DFT results

r2SCAN run on amorphous InGaZnO4 of low density (4.75 g/cm³), O atom (bonded to 1 In, 1 Ga and 1 Zn; 3.08 Å from the defect) at an O vacancy (charge 0; the missing O was bonded to 2 In and 1 Zn; nearest metals In at 2.1 Å, In at 2.2 Å, Zn at 2.5 Å, Zn at 2.8 Å and Zn at 3.6 Å) (remark: not checked against measurements; a learned potential made the glass; with the core hole its sign may differ) finished: initial-state O 1s binding-energy shift (relative to its element's mean in the defect-free film) = 0.21 eV, initial-state O 1s binding-energy shift (relative to the same atom without the defect) = -0.18 eV